Computed values

Formula  Space group  System  Method  Remark  Base-10 logarithm of the solid solubility of oxygen at 100 °C in atoms per matrix atom  Base-10 logarithm of the solid solubility of oxygen at 400 °C in atoms per matrix atom  Base-10 logarithm of the solid solubility of oxygen at 800 °C in atoms per matrix atom
NbN  P-6m2  interstitial O, under 1 bar of O2, if no compound forms  PBEsol on rescaled r2SCAN geometries  not checked against measurements  -11.1  -8.6  -7.3
Ti3SiC2  P63/mmc  interstitial O, O takes a site of C and pushes that atom out, under 1 bar each of H2O and H2, if no compound forms  RPBE on rescaled r2SCAN geometries  not checked against measurements; the lowest interstitial has a host atom off its site, which may take a high barrier to reach  -3.2  -2.6  -2.2